{"formula": "Sn_5 cluster on Si(100)-(2×1) with H on both dimer atoms, one apiece", "case": "energetically best arrangement flat on the substrate", "xc": "r2SCAN+rVV10", "remark": "the flat form isn't level", "shortest Sn-Sn bond length in the cluster [Å]": 2.83, "nearest-neighbour distance to surface H [Å]": 2.70, "net Bader charge of the cluster [e]": 0.12, "sum of the Hirshfeld spin moments of the cluster atoms [μB]": 2.0, "adhesion energy of the cluster to the support, without cluster relaxation energy (positive = attractive) [eV]": 0.54}
{"formula": "SiO2/4H-SiC(1-100)", "case": "C atom (bonded to 4 Si at 1.84 to 1.91 Å; 3.2 Å from the defect's centre; 1.9 Å into the 4H-SiC from the interface) at a C vacancy (charge -2; 3.7 Å into the 4H-SiC from the interface) in a stack", "xc": "r2SCAN ΔSCF on HSE06 geometries", "remark": "atoms' shifts narrowly missed their lab check; one small model of the interface", "ΔBE (C 1s, same atom, with defect minus without) [eV]": -1.10}